Computed values

compound	symmetry	system	theory	remark	result
monoclinic HfO2	-	C–Ti complex (C(O)–Ti(Hf)), charge +2, on the O site with 3 Hf at 2.04 to 2.14 Å, atom: Ti with 6 O at 1.95 to 2.32 Å and 1 C at 1.98 Å, part of the defect	HSE06 ΔSCF on r2SCAN geometries	such values missed their lab check, which had only other elements	Ti 2p BE shift referenced to the titanium-on-hafnium defect with charge 0 -1.42 eV
MgO	Fm-3m	Li on Mg's site next to Ti on Mg's site, charge +1, atom: Ti with 6 O at 1.93 to 2.06 Å, part of the defect	r2SCAN ΔSCF	such values missed their lab check, which had only other elements	Ti 2p BE shift referenced to the titanium-on-magnesium defect with charge +2 -0.48 eV; initial-state Ti 2p binding-energy shift with respect to the Ti_Mg defect with charge +2 -0.52 eV; final-state contribution to the Ti 2p core-level shift relative to Ti on the Mg site in charge state +2 0.04 eV
orthorhombic-phase Hf0.5Zr0.5O2 with TiN(111) top and bottom electrodes	-	Ti atom (bonded to 1 O at 2.01 Å and 6 N at 2.17 to 2.24 Å; bonded to the added O; 2.5 Å into the electrode from the electrode's outer plane that the polarization points away from) at interstitial O (2.6 Å into the electrode from the electrode's outer plane that the polarization points towards) in a stack	PBEsol ΔSCF on r2SCAN geometries	atoms' shifts narrowly missed their lab check; one small model of the interface; a lower structure may be missing; the stack's own moments are left out	change in the same atom's Ti 2p binding energy on introducing the defect 0.33 eV; initial-state contribution to the Ti 2p core-level shift relative to the same atom without the defect 0.36 eV; final-state relaxation contribution to the Ti 2p BE shift vs. the same atom with no defect -0.03 eV
AlN	-	Ga–Ti complex (Ga(Al)–Ti(Al)), charge +1, atom: Ti with 4 N at 1.92 Å, part of the defect	r2SCAN ΔSCF	such values missed their lab check, which had only other elements	Ti 2p BE shift referenced to the titanium-on-aluminum defect with charge +1 -0.05 eV; initial-state Ti 2p binding-energy shift with respect to the Ti_Al defect with charge +1 -0.03 eV; final-state contribution to the Ti 2p core-level shift relative to Ti on the Al site in charge state +1 -0.02 eV
hexagonal La2O3	P-3m1	Ti on La's site, charge -1, atom: Ti with 4 O at 1.94 to 2.02 Å, part of the defect	PBEsol ΔSCF on r2SCAN geometries	such values missed their lab check, which had only other elements; the ground state's spin is unsure	Ti 2p BE shift referenced to the titanium-on-lanthanum defect with charge +1 -1.99 eV
m-HfO2(010) with TiN(001) top and bottom electrodes	-	Ti atom (bonded to 5 N at 2.05 to 2.13 Å and 1 O at 2.14 Å; bonded to the added O; 2.1 Å into the electrode from the electrode's outer plane) at interstitial O (2.3 Å into the electrode from the electrode's outer plane) in a stack	PBEsol ΔSCF on r2SCAN geometries	atoms' shifts narrowly missed their lab check; one small model of the interface; the stack has a lower, rebuilt form; includes a wider rearrangement of the stack; atoms move off their sites	change in the same atom's Ti 2p binding energy on introducing the defect 0.09 eV; initial-state contribution to the Ti 2p core-level shift relative to the same atom without the defect 0.15 eV; final-state relaxation contribution to the Ti 2p BE shift vs. the same atom with no defect -0.06 eV
bixbyite In2O3	Ia-3	Si on In's site next to Ti on In's site, charge +2, on the In site with 6 O at 2.13 to 2.23 Å, atom: Ti with 6 O at 1.85 to 2.35 Å, part of the defect	HSE06 ΔSCF on r2SCAN geometries	such values missed their lab check, which had only other elements	Ti 2p BE shift referenced to the titanium-on-indium defect with charge +1 0.08 eV
rutile (O2Ti)	-	vacancy–H complex (V(O)–H(i)), charge +1, atom: Ti with 5 O at 1.87 to 1.94 Å and 1 H at 2.11 Å, 2.1 Å from the defect	r2SCAN ΔSCF	such values missed their lab check, which had only other elements; the H fills the vacancy	ΔE_B(Ti 2p) relative to the perfect crystal -0.21 eV; initial-state contribution to the Ti 2p core-level shift relative to the perfect crystal -0.20 eV; ΔE_B(Ti 2p) due to final-state effects (vs. the pristine host) -0.01 eV
a-HfO2/a-SiO2 capacitor with TiN(001) top and bottom electrodes and an extra 1.7 O atoms per nm²	-	Ti atom (bonded to 5 N at 2.05 to 2.25 Å and 1 Si at 2.87 Å; 1.9 Å from the defect's centre; in the electrode's outer plane against the amorphous SiO2) at an O vacancy (2.0 Å into the amorphous SiO2 from the electrode's outer plane) in a stack	r2SCAN ΔSCF	atoms' shifts narrowly missed their lab check; one small model of the interface; the stack has a lower, rebuilt form	change in the same atom's Ti 2p binding energy on introducing the defect -0.57 eV
amorphous SiO2 layer between (001)-oriented TiN electrodes with an additional 1.7 oxygen atoms per square nanometre	-	Ti atom (bonded to 6 N at 1.98 to 2.37 Å; bonded to the added N; in the electrode's outer plane) at N on O's site (1.9 Å into the amorphous SiO2 from the electrode's outer plane) in a stack	LAK ΔSCF on r2SCAN geometries	atoms' shifts narrowly missed their lab check; one small model of the interface	change in the same atom's Ti 2p binding energy on introducing the defect 0.21 eV